RPBE on rescaled r2SCAN geometries run on Cu (Fm3̄m), N_i–S_Cu defect pair, supercell: 108 sites, separation: 2.74 Å, shared host neighbors: none, Cu neighbors of N: 5 (remark: not checked against measurements) finished: binding energy (positive if they attract) = -0.138 eV
DFT-r2SCAN run on Al (Fm3̄m), substitutional Ti-Ti pair on Al sites, 108-atom host supercell (remark: this method missed its lab check on indium's pairs in Cu and Ag) finished: binding energy (of the most stable configuration found, positive if they attract) = 0.149 eV